Computed values

Crystal	System	Theory	Remark	Result
α-cristobalite SiO2(101) with 4.9 NH2 per nm²	O atom (in O2; bonded to O; accepting an H bond from N) of reacted O3 (split into H2NO (with NH2 from the slab, with no bond to the surface) and O2 (on Si)), coverage 0.61 per nm²	HSE06 ΔSCF on r²SCAN+rVV10 geometries	its lab check passed, but had no case like this; one of several forms of this termination; the surface is metastable, as it has a lower form; other products may be lower; less sure, as electrons probably drifted into a level that the hole pulls down	core-level O 1s binding energy (from the vacuum level of the adsorbate-free surface, calibrated to one measured line) 536.68 eV; core-level O 1s binding-energy shift (relative to the substrate's own line) 0.38 eV
amorphous indium gallium oxide with an atomic In:Ga ratio of 3:1	O atom (bonded to 2 In and 1 Ga at 1.82 to 2.13 Å), melt-quench model no. 7, without defects	r²SCAN with semicore states	such values missed their lab check; a learned potential made the glass	quadrupole coupling C_Q of ¹⁷O 5.40 MHz